Computed values

[DFT-r2SCAN] orthorhombic LiAg3O2 (Ibam): stiffness coefficient c44 = 26.1 GPa, stiffness coefficient c55 = 10.9 GPa, stiffness coefficient c66 = 18.6 GPa
[DFT-r2SCAN] monoclinic Hf2NiGeSi (C2/m): stiffness coefficient c11 = 259 GPa, stiffness coefficient c12 = 143 GPa, stiffness coefficient c13 = 119 GPa, stiffness coefficient c22 = 255 GPa, stiffness coefficient c23 = 107 GPa, stiffness coefficient c33 = 263 GPa